Calculated properties

## F-43m GaP host with selenium incorporated at 3.12% of the phosphorus lattice positions (7.7×10²⁰ cm⁻³), periodically doped with neutral impurities, r2SCAN cell parameters from before doping, excluding SOC
HSE06 on r2SCAN geometries results
remark: not checked against measurements
height of the L valley above the bottom of the conduction band in the pure host: 0.240 eV
doping-induced shift of the L valley relative to the conduction band edge: 0.055 eV
Γ-valley offset from the conduction band edge in the undoped material: 0.508 eV
Γ-valley energy relative to the conduction band edge (doped minus undoped): 0.016 eV

## ZnTe (F-43m) with Ga on 1.56% of the Zn sites (2.8×10²⁰ cm⁻³), periodic array of neutral dopants, at the undoped r2SCAN+rVV10 lattice, no spin-orbit coupling
TASK on r2SCAN geometries results
remark: not checked against measurements
height of the L valley above the bottom of the conduction band in the pure host: 0.262 eV
doping-induced shift of the L valley relative to the conduction band edge: -0.015 eV

## GaP (F-43m) with Si on 1.56% of the P sites (3.9×10²⁰ cm⁻³), periodic array of neutral dopants, at the undoped r2SCAN lattice, no spin-orbit coupling
r2SCAN results
remark: not checked against measurements
height of the L valley above the bottom of the conduction band in the pure host: 0.184 eV
doping-induced shift of the L valley relative to the conduction band edge: 0.003 eV
Γ-valley offset from the conduction band edge in the undoped material: 0.486 eV
Γ-valley energy relative to the conduction band edge (doped minus undoped): 0.014 eV

## F-43m AlSb host with germanium incorporated at 3.12% of the aluminum lattice positions (5.4×10²⁰ cm⁻³), neutral dopants in a periodic supercell, lattice constants fixed at the undoped r2SCAN+rVV10 values, without SOC
r2SCAN results
remark: not checked against measurements
height of the L valley above the bottom of the conduction band in the pure host: 0.229 eV
Γ-valley offset from the conduction band edge in the undoped material: 0.626 eV
Γ-valley energy relative to the conduction band edge (doped minus undoped): -0.045 eV

## F-43m AlSb host with zinc incorporated at 1.56% of the aluminum lattice positions (2.7×10²⁰ cm⁻³), neutral dopants in a periodic supercell, lattice constants fixed at the undoped r2SCAN+rVV10 values, without SOC
LAK on r2SCAN geometries results
remark: not checked against measurements
height of the L valley above the bottom of the conduction band in the pure host: 0.216 eV
doping-induced shift of the L valley relative to the conduction band edge: -0.005 eV
Γ-valley offset from the conduction band edge in the undoped material: 0.706 eV
Γ-valley energy relative to the conduction band edge (doped minus undoped): -0.006 eV

## GaAs (F-43m) at 6.25% Hf occupancy of the Ga site (1.4×10²¹ Hf atoms per cm³), periodically doped with neutral impurities, r2SCAN cell parameters from before doping, excluding SOC
TASK on r2SCAN geometries results
remark: not checked against measurements
height of the L valley above the bottom of the conduction band in the pure host: 0.340 eV
doping-induced shift of the L valley relative to the conduction band edge: -0.099 eV

## SiGe (F-43m) with V on 3.12% of the Si sites (7.3×10²⁰ cm⁻³), ordered alloy, periodic array of neutral dopants, at the undoped r2SCAN lattice, no spin-orbit coupling
TASK on r2SCAN geometries results
remark: not checked against measurements
height of the L valley above the bottom of the conduction band in the pure host: 0.541 eV
doping-induced shift of the L valley relative to the conduction band edge: -0.002 eV